Compound, Case, Method, Remark, Shortest O-W bond length between adsorbate and surface [Å]
adsorbed MoO2Cl2 on the clean (001) face of tetragonal W2N (isostructural with β-Mo2N), "undissociated, 0.68 molecules/nm²", vdW-DF2, "the surface is metastable, as it has a lower form", 1.98